- SiO$_{2}$ on 4H-SiC(0001) and (000-1), Si dangling bond (backed by three O) (charge +1; 4.3 Å into the amorphous SiO2 from the interface at the Si face (0001) of 4H-SiC; nearest its centre are Si at 0.0 Å, O at 1.6 Å and O at 1.6 Å) in a stack: PBEsol on HSE06 geometries (remark: atoms' shifts narrowly missed their lab check; one small model of the interface) defect-induced initial-state O 1s binding-energy shift for one atom 3.6 Å from the defect center (higher-valued of 2 site types at that distance) 1.14 eV, initial-state O 1s core-level shift (CLS) in binding energy due to the defect for a single atom at 3.7 Å from its centre (lower in value of 2 inequivalent sites there) 0.52 eV, defect-induced initial-state O 1s binding-energy shift for one atom 3.7 Å from the defect center (higher-valued of 2 site types at that distance) 0.81 eV
- (001)Si/SiO$_{2}$ structure (model no. 4), Si dangling bond (backed by three O) (charge +1; 4.3 Å into the amorphous SiO2 from the interface; nearest its centre are Si at 0.0 Å, O at 1.6 Å and O at 1.6 Å) in a stack: PBEsol on HSE06 geometries (remark: atoms' shifts narrowly missed their lab check; one small model of the interface) initial-state O 1s BE with the defect minus that without it, for one atom 3.7 Å from the defect center 1.37 eV, defect-induced O 1s core-level binding energy shift (initial-state approximation, mean of 2 atoms at 3.8 Å from the defect centre) 0.59 eV
- a-HfO$_{2}$ between two TiN(001) contacts, O vacancy (4.3 Å into the amorphous HfO2 from the electrode's outer plane; nearest its centre are Hf at 2.0 Å, Hf at 2.1 Å and Hf at 2.2 Å) in a stack: PBEsol on r²SCAN geometries (remark: atoms' shifts narrowly missed their lab check; one small model of the interface; the stack has a lower, rebuilt form) defect-induced O 1s core-level binding energy shift (initial-state approximation, mean of 2 atoms at 3.6 Å from the defect centre) -0.01 eV, initial-state O 1s BE with the defect minus that without it, for one atom 3.8 Å from the defect center 0.01 eV